| Crystal | System | Method | Remark | Transition-state energy relative to the separated reactants [eV] | Activation energy from the adsorbed state [eV] | ΔE, separated reactants → adsorbed products [eV] | ΔE_rxn (separated reactants → separated products) [eV] |
|---|---|---|---|---|---|---|---|
| amorphous SiO2 with a methylated surface, used as a model of SiOCH, having 2.8 Si-CH3 and 1.4 OH per square nanometer | reaction [C2H3O2]* + Ta(NMe2)5 → NMe2* + [C2H3O2]Ta(NMe2)4 (Ta(NMe2)5 = pentakis(dimethylamido)tantalum) at a full inhibitor layer of acetic acid (bound by AcOH + OH* → C2H3O2* + H2O; 0.7 per nm²), A = 1.45 nm² per cell | HSE06-D3(BJ)//r2SCAN+rVV10 | not checked against measurements; one patch of a glass that a learned potential made; the slab may have a lower form | 1.50 | 2.27 | -1.72 | -0.75 |